{"formula": "zinc-blende GaP", "sg": "F-43m", "case": "Mg on Ga's site next to S on P's site, charge 0, atom: Mg with 3 P at 2.45 Å and 1 S at 2.47 Å, part of the defect", "xc": "r2SCAN", "ground-state partial charge on magnesium from Bader analysis [e]": 1.56}